Simulation summary

Crystal  Symmetry  Theory  Result
HfNbSn  I4mm  r²SCAN  D(E_F) with spin-orbit interaction 0.52 per eV per atom
SnSi23  Pm-3n  r²SCAN  D(E_F) with spin-orbit interaction 0.19 per eV per atom
LaNiIr  Imma  r²SCAN  D(E_F) with spin-orbit interaction 0.65 per eV per atom; E_coh (SOC) 5.50 eV per atom
Rh3Pd2Pt3  C2/m  r²SCAN  D(E_F) with spin-orbit interaction 1.56 per eV per atom
ThCoGa4  Cmcm  r²SCAN  D(E_F) with spin-orbit interaction 0.40 per eV per atom
MoNi4Pt5  P4/mmm  r²SCAN  D(E_F) with spin-orbit interaction 0.97 per eV per atom
Ca2AuZn5  Cmcm  r²SCAN  D(E_F) with spin-orbit interaction 0.42 per eV per atom
EuIrGeH  P4/nmm  r²SCAN  D(E_F) with spin-orbit interaction 0.90 per eV per atom
Zr6IrSe2  P-62m  r²SCAN  D(E_F) with spin-orbit interaction 0.51 per eV per atom
CaIrGaAl3  Pmma  r²SCAN  D(E_F) with spin-orbit interaction 0.26 per eV per atom
Y3Ir8B6  Fmmm  r²SCAN  D(E_F) with spin-orbit interaction 0.16 per eV per atom; E_coh (SOC) 6.71 eV per atom
Rb2UPuSe6  Fm-3m  r²SCAN+rVV10  D(E_F) with spin-orbit interaction 0.34 per eV per atom
Ta4W3  R-3m  r²SCAN  D(E_F) with spin-orbit interaction 0.86 per eV per atom; E_coh (SOC) 7.61 eV per atom
BaAuBi  I41md  r²SCAN+rVV10  D(E_F) with spin-orbit interaction 0.10 per eV per atom
Pd2IrTe4  C2/m  r²SCAN  D(E_F) with spin-orbit interaction 0.50 per eV per atom
CuAu2SnTe4  I-42m  r²SCAN+rVV10  D(E_F) with spin-orbit interaction 0.44 per eV per atom
La2RhIrGe2  Pmc21  r²SCAN  D(E_F) with spin-orbit interaction 0.52 per eV per atom
La2Ni4AuSb3  P-4m2  r²SCAN  D(E_F) with spin-orbit interaction 0.46 per eV per atom
RbTl3Mn2Cl9  P-3m1  r²SCAN+U+rVV10  D(E_F) with spin-orbit interaction 0.15 per eV per atom
NaReNiP2  I-4m2  r²SCAN  D(E_F) with spin-orbit interaction 0.28 per eV per atom
Au2Al  Cmc21  r²SCAN  D(E_F) with spin-orbit interaction 0.17 per eV per atom
CaSbTe2  P4/mmm  r²SCAN+rVV10  D(E_F) with spin-orbit interaction 0.34 per eV per atom
ScHf2Ru3  P4/mmm  r²SCAN  D(E_F) with spin-orbit interaction 0.31 per eV per atom; E_coh (SOC) 6.54 eV per atom
Mg3Pd4Pt3P2  Cmmm  r²SCAN  D(E_F) with spin-orbit interaction 0.30 per eV per atom
Ca3Sn  P6_3/mmc  r²SCAN  D(E_F) with spin-orbit interaction 0.28 per eV per atom
Nb3V4W2  P-3m1  r²SCAN  D(E_F) with spin-orbit interaction 1.22 per eV per atom; E_coh (SOC) 5.85 eV per atom
CdGa2Po4  I-4  r²SCAN+rVV10  D(E_F) with spin-orbit interaction 0.002 per eV per atom
Mg2PtZn  Cmcm  r²SCAN  D(E_F) with spin-orbit interaction 0.34 per eV per atom; E_coh (SOC) 3.11 eV per atom
Li3AmSb2  P-3m1  r²SCAN  D(E_F) with spin-orbit interaction 0.55 per eV per atom
Ta3RuN  Cmcm  r²SCAN  D(E_F) with spin-orbit interaction 0.58 per eV per atom; E_coh (SOC) 7.41 eV per atom
Ta3Nb2Mo  P21/m  r²SCAN  D(E_F) with spin-orbit interaction 1.00 per eV per atom
Cu2VTe3  C2/m  r²SCAN  D(E_F) with spin-orbit interaction 0.29 per eV per atom